First-principles data

Within r2SCAN50, rhombohedral HgGaSbTe (space group R3m) is found to have a theoretical band gap of 2.53 eV.
Within HSE06+BSE, akimotoite (magnesium metasilicate) (space group R-3) (biaxially strained by +3% in the (11-20) plane, cell otherwise fixed) is found to have a reflectance at 589 nm of 8.317 %, a refractive index at 589 nm of 1.811, a refractive index at 193 nm of 2.237 and an extinction coefficient at 193 nm of 0.000. In experiments on unstrained MgSiO3 (clinoenstatite), the refractive index is 1.654 (at 589 nm, single listed index).
Within AM05, cubic Rb2CuRhF6 (space group Fm-3m) is found to have a theoretical smallest direct gap of 0.942 eV.
La2CdZnP2O2 (space group P-4m2) was studied in BEEF-vdW, where its bulk modulus equals 66 GPa.
rhombohedral PbSi7C3Ge5 (space group R3m) was studied in DFT-r2SCAN, where its volume equals 18.1 Å³/atom.
Within EAM (force field), orthorhombic TiCoPtAl (space group Pmma) (under uniaxial strain of -0.75% in the [010] direction) is found to have a volume of 14.6 Å³/atom.
Within DFT-PBEsol, trigonal Cu2SnBi (space group P-3m1) (25% unlike-species pairs, P-3m1 ordering) is found to have a formation energy of 0.02 eV/atom.
C6H11AuCl2S3 (space group P212121) was studied in DD-RSH-CAM, where its theoretical band gap equals 6.29 eV.
trigonal HfZrSi2C4 (space group P3m1) ((0001) biaxial strain, ε = +3%) was studied in DFT-PBEsol, where its volume equals 13.6 Å³/atom.
Within rVV10, orthorhombic GeH3BrClF (space group Pnma) is found to have a theoretical smallest direct gap of 2.204 eV.
orthorhombic MoPd2 (space group Cmcm) was studied in DFT-PBEsol, where its volume equals 14.6 Å³/atom.
tetragonal CuAuAl2Se4 (space group I-4) (at p = 2 GPa) was studied in HSEsol, where its theoretical smallest direct gap equals 1.790 eV.